Calculated properties

crystal & system & functional & remark & result \\
\hline
W(110), with half a layer of O in threefold hollows (2×1) & reaction aniline → NHPh* + H* (by N-H scission, with the H going to the surface's O), 1.13 nm² cell, gas at 10 Pa & transition-state theory on r2SCAN+rVV10 & this method missed its lab check on sticking probabilities; with estimated vibrations & log10 of the frequency factor for reaction of the adsorbed molecule in s⁻¹ at 250 °C 12.6; log10 of the rate constant from the adsorbed state in s⁻¹ at 250 °C 5.2 \\
fluorinated α-phase Al$_{2}$O$_{3}$(0001) with 15.3 F per square nanometre & ligand transfer F* + AlCl(CH3)2 → Cl* + AlF(CH3)2, which hands Cl to a top Al atom (originally bonded to 3 O and 3 F; already with 2 Cl in place of as many F), 1.37 nm^2 surface supercell & r2SCAN+rVV10 & a surface atom is also pulled from its site; the product has a lower form & change in zero-point energy from the separated reactants to the separated products -0.04 eV \\
SiMeCl3 adsorbed on bare anatase TiO2(101) & 0.86 intact molecules per nm² & rev-vdW-DF2//r2SCAN+rVV10 & not checked against measurements; at best metastable, as a reacted form is lower in r2SCAN+rVV10 & E$_{slab}$+ads − E$_{slab}$ − E$_{ads}$,free -0.65 eV \\
a-InGaZnO$_{4}$ & Ga atom (bonded to 4 O at 1.80 to 1.92 Å), pristine, quenched model 2 & HSE06 on r2SCAN geometries & such values missed their lab check; a learned potential made the glass & C_Q(⁷¹Ga) 21.8 MHz \\